{"compound": "amorphous Hf0.6Mg0.4O1.6 on 4H-SiC", "method": "r2SCAN with hybrid band edges", "remark": "a learned potential made the glass; this method failed a lab check: barrier for electrons", "electron barrier [eV]": 0.804}
{"compound": "orthorhombic Ag2O3(010) with an orthorhombic ScGe2(010) overlayer", "method": "r2SCAN+rVV10", "shortest distance across [Å]": 1.82, "interface dipole [eV]": -2.23}
{"compound": "hexagonal Cd(10-11)/cubic ZnTe(110) interface", "method": "r2SCAN+rVV10 with HSE06 band edges", "remark": "this method failed a lab check: a barrier's change between two metals on one substrate", "electron barrier [eV]": 1.22, "hole barrier [eV]": 0.82}
{"compound": "amorphous Ti0.8Y0.2O1.9 on monolayer MoS2", "method": "dielectric-dependent PBE0", "remark": "a learned potential made the glass; this method failed its lab check", "computed insulator gap [eV]": 4.924}